First-principles data

DFT (LDA) gives Co4Ni2AlIn5 [I4/mmm] (remark: doubtful: it includes the strain energy of another functional's geometry) a ΔE_mix vs. P4/mmm Co2NiAl3 and P4/mmm Co2NiIn3 of 13.08 meV per atom.